Simulation summary

Cr2VAs2I2 [C2/m] by GGA-PBE => net spin moment 1.29 μB per atom
ilmenite TiFeO3 by r²SCAN => net spin moment 0.80 μB per atom
ScVSi4, (110)-oriented film, thickness ≈ 8 Å, indices referred to the ordered cell, La substituted for the outermost Sc by GGA-PBE (remark: doubtful: the cells may differ in a second way, such as a distortion that only some of them made, so their differences needn't come from the stated change) => net spin moment 0.14 μB per atom
Au3In, (100)-oriented film, roughly 7 Å in thickness, outermost Au sites occupied by Co by GGA-PBEsol => net spin moment 0.83 μB per atom
fct FePt, (110) surface plane, t_film = 9.5 Å by WC => net spin moment 1.70 μB per atom
Fe2Co, (010) film, about 8 Å thick ({110} on the underlying cubic axes), with Ru for the outermost Fe by GGA-PBEsol => net spin moment 1.39 μB per atom
monoclinic Mn2CoNiP2 [P2_1/m], (010) surface plane, t_film = 5.1 Å by GGA-PBEsol => net spin moment 1.01 μB per atom
NiAs-type CrSb, (10-10) surface plane, t_film = 13.9 Å by GGA-PBEsol => net spin moment 1.46 μB per atom
NiCu6, (001) film, about 8 Å thick ({311} on the underlying cubic axes), with Ru for the outermost Cu by GGA-PBEsol => net spin moment 0.20 μB per atom
monoclinic RuCo5 [P2/m], (001) surface plane, t_film = 18.6 Å by r²SCAN => net spin moment 1.69 μB per atom
CoFe, (100) film, about 8 Å thick, with Pt for the outermost Fe by LDA => net spin moment 1.85 μB per atom
tetragonal FeGa3 [P4_2/mnm], (001) surface plane, t_film = 16.2 Å by SCAN (remark: doubtful: the cells may be in different spin or electronic states, so their differences needn't come from the stated change) => net spin moment 0.20 μB per atom